Task: estimate the DFT-HSE06 result for ErF6Rb3 [No. 225] (remark: 4f levels left out).
Answer: theoretical band gap 7.88 eV